Rh2CuAl (space group P4/mmm, no. 123) was studied in r2SCAN meta-GGA, where its electronic DOS in a window of about ±0.2 eV centered on the Fermi energy equals 0.958 states/eV per atom, its mean Fermi velocity ⟨v_F⟩ equals 2.966 10⁵ m/s, its ħω_p (directional average) equals 4.850 eV, its basal-plane Drude plasma energy ħω_p equals 4.619 eV, its unscreened plasma frequency along c equals 5.282 eV and its product of resistivity and electron mean free path, averaged over directions equals 8.207 10⁻¹⁶ Ω m². Within HSE06 hybrid DFT, TaPd2 (space group Cmcm, no. 63) ((001) plane strained biaxially by -0.8%) is found to have an electronic DOS in a window of about ±0.2 eV centered on the Fermi energy of 0.324 states/eV per atom.